DFT (r2SCAN) predicts that Y2CoIr3Si4 (space group P-4m2) has a real part of the relative permittivity at 633 nm of -3.6 and an absorptive part ε_2 of the complex permittivity for 633 nm light of 17.
DFT (r2SCAN) gives orthorhombic Ca₂LaGa₄ (space group #71) a real part of the relative permittivity at 633 nm of 1.4 and an absorptive part ε_2 of the complex permittivity for 633 nm light of 18.
DFT (r2SCAN) predicts that tetragonal EuIn (space group #123) has a real part of the relative permittivity at 633 nm of 1.8 and an absorptive part ε_2 of the complex permittivity for 633 nm light of 23.
DFT (r2SCAN) gives tetragonal CuAu₅Zn₈ (space group #82) a real part of the relative permittivity at 633 nm of -22 and an absorptive part ε_2 of the complex permittivity for 633 nm light of 20.
DFT (r2SCAN) predicts that B19 AuCd (space group #51) has a real part of the relative permittivity at 633 nm of -22 and an absorptive part ε_2 of the complex permittivity for 633 nm light of 17.
DFT (r2SCAN) predicts that orthorhombic ZrZnGe (space group #62) has a real part of the relative permittivity at 633 nm of 4.0 and an absorptive part ε_2 of the complex permittivity for 633 nm light of 24.
DFT (r2SCAN) gives hexagonal Mg₆AuGa₂ (space group #189) a real part of the relative permittivity at 633 nm of -25 and an absorptive part ε_2 of the complex permittivity for 633 nm light of 26.
DFT (r2SCAN) predicts that cubic VCr₃ (space group #225) has a real part of the relative permittivity at 633 nm of 24 and an absorptive part ε_2 of the complex permittivity for 633 nm light of 29.
DFT (r2SCAN) predicts that hexagonal Hf₂ZnAl₃ (space group #194) has a real part of the relative permittivity at 633 nm of 3.7 and an absorptive part ε_2 of the complex permittivity for 633 nm light of 24.
DFT (r2SCAN) predicts that orthorhombic La₂Pd₃Zn₅ (space group #72) has a real part of the relative permittivity at 633 nm of -9.5 and an absorptive part ε_2 of the complex permittivity for 633 nm light of 14.
DFT (r2SCAN) gives rhombohedral SrAu₄Zn₂Al (space group #166) a real part of the relative permittivity at 633 nm of -7.6 and an absorptive part ε_2 of the complex permittivity for 633 nm light of 19.
DFT (r2SCAN) gives trigonal TiTaMo (space group #156) a real part of the relative permittivity at 633 nm of -3.2 and an absorptive part ε_2 of the complex permittivity for 633 nm light of 22.
DFT (r2SCAN) predicts that tetragonal CaYPd₂ (space group #123) has a real part of the relative permittivity at 633 nm of -9.5 and an absorptive part ε_2 of the complex permittivity for 633 nm light of 7.7.
DFT (r2SCAN) predicts that YSc3Ag2 (space group Pmc21) has a real part of the relative permittivity at 633 nm of -2.8 and an absorptive part ε_2 of the complex permittivity for 633 nm light of 14.
r2SCAN+rVV10 predicts that 1T-TiSeS has a real part of the relative permittivity at 633 nm of -3.1 and an absorptive part ε_2 of the complex permittivity for 633 nm light of 13.
DFT (r2SCAN) gives ThB2C (space group R-3m) a real part of the relative permittivity at 633 nm of 7.5 and an absorptive part ε_2 of the complex permittivity for 633 nm light of 18.